DFT results

| compound | symmetry | system | method | remark | result | expt. |
|---|---|---|---|---|---|---|
| ordered Mg₀.₅Zn₀.₅S | P4/mmm, tetragonal | - | DFT (r2SCAN) | - | mass per unit volume 3.786 g cm⁻³; average nearest-neighbour interatomic distance 2.564 Å; lattice parameter a 3.626 Å; lattice constant c 5.130 Å; avg. NN distance at the Zn site (6 neighbors) 2.564 Å | - |
| NiFe₇N₂ | P4/mmm, tetragonal | - | SevenNet-l3i5 (machine-learned potential) | without LO-TO splitting | top zone-centre optical mode 448 cm⁻¹ | - |
| hexagonal GaN | - | -1.5% uniaxial strain along [0001] | DFT (PBE) | - | calculated lowest direct bandgap 2.014 eV | unstrained GaN (hexagonal, P63mc): band gap 3.4 eV |
| Mg₄As₂Te | P6̄m2, hexagonal | - | PBEsol+SOC | - | cell volume per atom 29.4 Å³ per atom | - |
| Pb₅C₃ | Pmm2, orthorhombic | - | PET-MAD-S 1.6 (machine-learned potential) | - | cell volume per atom 23.3 Å³ per atom | - |
| Ta3Sb2 | R-3m | - | DFT (r2SCAN) | - | cell volume per atom 21.2 Å³ per atom | - |
| ordered Sb₂Se₀.₅S₀.₅ | Pc, monoclinic | - | MACE-MPA-0 (machine-learned potential) | - | cell volume per atom 29.1 Å³ per atom | - |
| NaCl-type AgCl | - | - | HSE06@PBE | - | calculated energy band gap 2.35 eV | band gap 3.3 eV (approximate) |
| NiFe | Cm, monoclinic | +2% biaxial strain in the (001) plane | DFT (PBE) | - | lattice parameter a 8.220 Å; cell parameter along the b axis 3.616 Å; lattice constant c 6.939 Å; mass per unit volume 8.243 g cm⁻³; average nearest-neighbour interatomic distance 2.472 Å; shortest center-to-vertex distance in the Fe coordination polyhedron 2.453 Å | unstrained NiFe (tetrataenite, P4/mmm): density 8.275 g/cm³ (calculated from cell) |
| ZnTiBr₆ | R3̄, rhombohedral | - | DFT (PBEsol) | - | cell volume per atom 25.3 Å³ per atom | - |
| TiNbN₂ | P4/mmm, tetragonal | +0.8% biaxial strain in the (110) plane | DFT (r2SCAN) | - | lattice parameter a 3.076 Å; lattice constant c 4.359 Å; mass per unit volume 6.795 g cm⁻³; average nearest-neighbour interatomic distance 2.163 Å; shortest center-to-vertex distance in the Ti coordination polyhedron 2.163 Å; longest Ti bond length in the first coordination shell 2.187 Å | - |
| Li2SnN2 | P-3m1 | +3.38% shear strain between [0001] and [1-100] | DFT (PBE) | - | calculated lowest direct bandgap 2.292 eV | - |
| h-BN | - | -1% uniaxial strain along [11-20] | GFN1-xTB (tight binding) | doubtful | hole effective mass (harmonic mean over directions) 1.242 m_0 | - |
| Hf₂Ti₂CN₃ | R3̄m, rhombohedral | +4.5% uniaxial strain along [0001] | SevenNet-l3i5 (machine-learned potential) | - | cell volume per atom 11.1 Å³ per atom | - |
| NbWMo₅ | Fmm2, orthorhombic | +1.6% uniaxial strain along [001] | DFT (PBEsol) | - | lattice parameter a 3.136 Å; cell parameter along the b axis 4.425 Å; lattice constant c 31.72 Å; mass per unit volume 11.41 g cm⁻³; average nearest-neighbour interatomic distance 2.712 Å; shortest center-to-vertex distance in the W coordination polyhedron 2.712 Å | - |
| B20 FeSi | - | +2% biaxial strain in the (111) plane, other dimensions held | DFT (PBE) | - | strain energy 13.66 meV/atom; average in-plane normal stress (+ tensile, − compressive) 9.671 GPa | - |
| ordered In₀.₅Ga₀.₅N | P4̄m2, tetragonal | +2% uniaxial strain along [110] | PET-OMAD-S (machine-learned potential) | - | cell volume per atom 13.4 Å³ per atom | - |
| α-CsSnI₃ | Pm3̄m, cubic | - | DFT (PBEsol) | doubtful: the gap is so narrow that the bands may be crossed or inverted | calculated lowest direct bandgap 0.145 eV | - |
| cubic perovskite CaMnO₃ | - | at 2.5 GPa | PET-OMat-S (machine-learned potential) | - | cell volume per atom 10.8 Å³ per atom | - |
| WMoP₂I₂ | Pmc2₁, orthorhombic | at 1 GPa | r2SCAN+D3(BJ) | - | longest W bond length in the first coordination shell 2.993 Å; volume change -2.446 % | - |
| ordered GeS₀.₅Se₀.₅ | P4/mmm, tetragonal | - | PET-OMat-S (machine-learned potential) | - | ΔEf -0.19 eV atom⁻¹ | - |
| Y₆ScInN₈ | C2/m, monoclinic | - | PET-OMat-S (machine-learned potential) | - | B0 157 GPa | - |
| HfNbCN | P4/mmm, tetragonal | on the lattice of TiNbCN | PET-OMAD-S (machine-learned potential) | - | modulus of rigidity (Hill average) 196.2 GPa; Hill-averaged Young's modulus 505.9 GPa; elastic stiffness c11 657.5 GPa; elastic stiffness c12 396.1 GPa; elastic stiffness c13 149.1 GPa; elastic stiffness c33 893.2 GPa | - |
| NaMgHBr₂ | Pmmm, orthorhombic | at 1.5 GPa | DFT (PBE) | - | cell volume per atom 21.1 Å³ per atom | - |
| Li₃Ag₃PAs | P3m1, trigonal | at 10 GPa | RPBE | - | calculated energy band gap 0.00 eV | - |
| Cu₂ScAl₃O₈ | R3̄m, rhombohedral | - | DFT (PBEsol) | doubtful | electronic DOS in a window of about ±0.4 eV centered on the Fermi energy 0.450 states/eV per atom; spin polarization ratio near the Fermi energy -72.66 % | - |
| Li₂AgSb | Cmcm, orthorhombic | +2.4% biaxial strain in the (001) plane | DFT (PBE) | without LO-TO splitting | top zone-centre optical mode 320 cm⁻¹ | - |
| Ti₅CN₄ | R3̄m, rhombohedral | -1% biaxial strain in the (0001) plane | DFT (PBEsol) | - | lattice parameter a 2.957 Å; lattice constant c 36.79 Å; mass per unit volume 5.497 g cm⁻³; average nearest-neighbour interatomic distance 2.097 Å; shortest center-to-vertex distance in the N coordination polyhedron 2.093 Å; longest N bond length in the first coordination shell 2.122 Å | - |
| MnFe3Ni3Co | Pmm2 | at 9 GPa | DFT (PBEsol) | - | longest Co bond length in the first coordination shell 2.797 Å; volume change -4.592 % | - |
| ordered Ge₀.₅Sn₂.₅N₄ | F4̄3m, cubic | +3% uniaxial strain along [001], other dimensions held | DFT (r2SCAN) | - | calculated energy band gap 0.46 eV | - |
| KLaSn₂O₆ | P4/mmm, tetragonal | +1.6% biaxial strain in the (001) plane | DFT (PBEsol) | - | cell volume per atom 13.6 Å³ per atom | - |
| LaTaO4 | P-4m2 | - | DFT (r2SCAN) | - | electron effective mass m* 0.87 m_0 | - |